Crystal, Symmetry, Case, Functional, Remark, Resistivity at 300 K [μΩ cm], experiment
Ag₂CuSn, Imm2, -, DFT (PBEsol), -, 9.5, -
SrTi₂Pt₂, I4/mmm, at the lattice parameters of SrZr₂Pt₂, r2SCAN meta-GGA, -, 31.3, -
AlB2-type NbB₂, P6/mmm, -, r2SCAN meta-GGA, -, 9.9, "resistivity = 12 μΩ cm (C32, hexagonal)"
BaSrPtGa, R3m, -, r2SCAN meta-GGA, doubtful, 63.9, -
Ti₄N₃O, Cmmm, -, r2SCAN meta-GGA, -, 23.1, -
Ru₂RhAl₃, Cmmm, -, DFT (PBEsol), -, 8.7, -
LiAgCu, P3m1, at the lattice parameters of PdAgCu, r2SCAN meta-GGA, -, 8.5, -
La₂PdSi, Amm2, -, DFT (PBEsol), doubtful, 202.4, -